Simulation summary

| crystal | symmetry | functional | result |
|---|---|---|---|
| monoclinic V₃W₂ | #12 | DFT (r2SCAN) | volume per atom 14.3 Å³ per atom |
| KNiPaTe3 | P21/m | r2SCAN+rVV10 | theoretical band gap including spin-orbit coupling 0.00 eV |
| tetragonal Sr₂Cr₃As₂O₂ | #139 | DFT (r2SCAN) | Fermi-level density of states 0.37 per eV per atom |
| monoclinic Ag₄SiS₄ | #5 | DFT (r2SCAN) | bandgap pressure coefficient α_P 24.5 meV/GPa; theoretical dE_g/d ln V -1.12 eV; theoretical direct-gap volume deformation potential a_V -1.16 eV; K 45.6 GPa |